According to r2SCAN, a neutral native Li interstitial in Li₄Ba₃Bi₄ (#12) (33-atom supercell) has an electronic DOS in a window of about ±0.4 eV centered on the Fermi energy of 0.101 states/eV per atom. At the r2SCAN level, substitutional N on the C site (next to 1 Hf, 2 Nb and 3 Ta) in Hf₂Ta₃Nb₃C₈ (#12) (6.25% N-doped) shows an electronic DOS in a window of about ±0.4 eV centered on the Fermi energy of 0.293 states/eV per atom. At the PBEsol level, a neutral missing Pt atom in Pt₂AuCu₉ (#123) (48-atom supercell) shows an electronic DOS in a window of about ±0.4 eV centered on the Fermi energy of 0.341 states/eV per atom. According to PBEsol, Ca substituting for Sn in Ti3Sn (Pm-3m) (1 in 8) has an electronic DOS in a window of about ±0.4 eV centered on the Fermi energy of 1.383 states/eV per atom. According to r2SCAN, TiCo (#221) has an electronic DOS in a window of about ±0.4 eV centered on the Fermi energy of 0.647 states/eV per atom, a spin polarization around the Fermi energy of 63.16 % and a maximum local spin moment of 1.286 μB. At the PBEsol level, TiV₂SnO (#63) shows an electronic DOS in a window of about ±0.4 eV centered on the Fermi energy of 0.747 states/eV per atom. At the MS-PBEl level, Y₂Pt₃ZnGa₄ (#21) shows an electronic DOS in a window of about ±0.4 eV centered on the Fermi energy of 0.488 states/eV per atom. At the PBEsol level, neutral antisite P on the N sublattice (site 2 of 2) in In₃NPSb (#8) (36-atom supercell) shows an electronic DOS in a window of about ±0.4 eV centered on the Fermi energy of 0.140 states/eV per atom. At the HSE06 level, Mn₂Fe₃Co (#156) shows an electronic DOS in a window of about ±0.4 eV centered on the Fermi energy of 0.255 states/eV per atom, a spin polarization around the Fermi energy of -26.09 % and a maximum local spin moment of 3.557 μB. At the HSE06 level, C40 TaGe₂ shows an electronic DOS in a window of about ±0.4 eV centered on the Fermi energy of 0.263 states/eV per atom. According to PBEsol, As substituting for P in Cr4GeC2P (P-6m2) (1 in 4) (remark: doubtful) has an electronic DOS in a window of about ±0.4 eV centered on the Fermi energy of 0.921 states/eV per atom, a spin polarization around the Fermi energy of 9.50 %, a total spin moment ms of the cell of 5.532 μB and a maximum local spin moment of 0.575 μB. At the r2SCAN+SOC level, substitutional vanadium on the W site in TaW₂ (#139) (substituted fraction x = 1/18) shows an electronic DOS in a window of about ±0.4 eV centered on the Fermi energy of 0.523 states/eV per atom. According to r2SCAN, TaW3S7Se (Cm) has an electronic DOS in a window of about ±0.4 eV centered on the Fermi energy of 0.248 states/eV per atom. According to rev-vdW-DF2, Hf₃TiSe₆Te₂ (#10) has an electronic DOS in a window of about ±0.4 eV centered on the Fermi energy of 0.333 states/eV per atom. According to r2SCAN, neutral antisite Ag on the Al sublattice in Au₂Ag₅Al (#55) (32-atom supercell) has an electronic DOS in a window of about ±0.4 eV centered on the Fermi energy of 0.256 states/eV per atom. At the rev-vdW-DF2 level, a neutral Sn vacancy (site 2 of 3) in Sn3Si7 (Imm2) (30-atom cell) shows an electronic DOS in a window of about ±0.4 eV centered on the Fermi energy of 0.145 states/eV per atom. According to r2SCAN, ZrNbSi (#62) has an electronic DOS in a window of about ±0.4 eV centered on the Fermi energy of 0.546 states/eV per atom. At the HSEsol level, a neutral Co vacancy in CoAl3 (P63/mmc) (32-atom cell) shows an electronic DOS in a window of about ±0.4 eV centered on the Fermi energy of 0.194 states/eV per atom. According to PBEsol, a neutral missing Ge atom (site 1 of 3) in La₂Cu₃PtGe₄ (#115) (30-atom supercell) has an electronic DOS in a window of about ±0.4 eV centered on the Fermi energy of 0.463 states/eV per atom. At the LDA level, Sr₄CuAg₃Zn₂ (#8) shows an electronic DOS in a window of about ±0.4 eV centered on the Fermi energy of 0.572 states/eV per atom and a mixing energy relative to Sr₂Cu₂Zn and Sr₂Ag₂Zn in the Immm structure of 5.642 meV per atom. According to MS-B86bl, neutral interstitial Kr in Hf₄AuC₂S (#187) (32-atom supercell) has an electronic DOS in a window of about ±0.4 eV centered on the Fermi energy of 0.321 states/eV per atom. At the PBEsol level, AgMnO₂ (#12) (remark: not the ground state; doubtful: the moment doesn't fit the electron count, so bands are partly filled on this k-mesh) shows an electronic DOS in a window of about ±0.4 eV centered on the Fermi energy of 0.288 states/eV per atom, a spin polarization around the Fermi energy of 18.34 % and a maximum local spin moment of 3.306 μB. At the LDA level, a neutral Al-on-Sc antisite (next to 4 Ag and 4 Al) in Sc4AgAl3 (Pmmm) (32-atom cell) shows an electronic DOS in a window of about ±0.4 eV centered on the Fermi energy of 0.696 states/eV per atom. According to HSE06, a neutral K vacancy (site 1 of 2) in K3HfTa2O9 (P-3m1) (45-atom cell) has an electronic DOS in a window of about ±0.4 eV centered on the Fermi energy of 0.378 states/eV per atom. At the HSE06 level, substitutional Ga on the Al site (10-fold site) in tau4-FeAl₃Si₂ (#60) (substituted fraction x = 1/12) shows an electronic DOS in a window of about ±0.4 eV centered on the Fermi energy of 0.214 states/eV per atom. At the r2SCAN level, V substituting for Cr in C11b Cr2Al (I4/mmm) (1 in 18) shows an electronic DOS in a window of about ±0.4 eV centered on the Fermi energy of 0.721 states/eV per atom. According to r2SCAN, Y₂RuNiGa₄ (#38) has an electronic DOS in a window of about ±0.4 eV centered on the Fermi energy of 0.581 states/eV per atom. At the rVV10 level, substitutional Nb on the Ta site (site 2 of 2) in HfZrTa₂Se₈ (#8) (substituted fraction x = 1/4) shows an electronic DOS in a window of about ±0.4 eV centered on the Fermi energy of 0.446 states/eV per atom. According to r2SCAN, a neutral missing Al atom (site 1 of 4) in InAl₂N₂As (#8) (36-atom supercell) (remark: doubtful: a label or description may not fit the structure that was computed) has an electronic DOS in a window of about ±0.4 eV centered on the Fermi energy of 0.117 states/eV per atom. According to LDA, Cd substituting for Sn in U3Pt3Sn4 (I-43d) (1 in 16) (remark: not the ground state) has an electronic DOS in a window of about ±0.4 eV centered on the Fermi energy of 2.212 states/eV per atom, a spin polarization around the Fermi energy of 48.96 %, a total spin moment ms of the cell of 13.44 μB and a maximum local spin moment of 1.298 μB. According to r2SCAN, CmCd3O4 (Pm-3m) (remark: doubtful) has an electronic DOS in a window of about ±0.4 eV centered on the Fermi energy of 0.115 states/eV per atom and a spin polarization around the Fermi energy of -5.90 %. According to HSE06+D3(BJ), substitutional I on the S site (next to 3 Mo) in NbMo₃S₄Se₄ (#25) (substituted fraction x = 1/16) has an electronic DOS in a window of about ±0.4 eV centered on the Fermi energy of 0.195 states/eV per atom.